Computed values

| crystal | space group | theory | screening parameter [Å⁻¹] |
|---|---|---|---|
| monoclinic titanium(IV) carbonate (Ti(CO3)2) | #14 | a fit to the RPA's screening (on r²SCAN's bands) | 1.33 |
| rhombohedral PbGe2I6 | #166 | a fit to the RPA's screening (on r²SCAN's bands) | 1.13 |
| monoclinic ThTa2O7 | #12 | a fit to the RPA's screening (on r²SCAN's bands) | 1.42 |
| monoclinic Y(SH)2Cl | #11 | a fit to the RPA's screening (on r²SCAN's bands) | 1.27 |
| B4C | Cm | a fit to the RPA's screening (on r²SCAN's bands) | 1.50 |
| cubic CdZn3S4 | #215 | a fit to the RPA's screening (on r²SCAN's bands) | 1.27 |
| hexagonal ScGaO3 | #185 | a fit to the RPA's screening (on r²SCAN's bands) | 1.45 |
| monoclinic aluminum orthotantalate (AlTaO4) | #12 | a fit to the RPA's screening (on r²SCAN's bands) | 1.40 |
| monoclinic LaYO2(O2) | #8 | a fit to the RPA's screening (on r²SCAN's bands) | 1.43 |
| tetragonal Mg3Zn12SnSe16 | #119 | a fit to the RPA's screening (on r²SCAN's bands) | 1.18 |
| rhombohedral Cu3TaSe3S | #160 | a fit to the RPA's screening (on r²SCAN's bands) | 1.25 |
| trigonal MgZnO2 | #156 | a fit to the RPA's screening (on r²SCAN's bands) | 1.36 |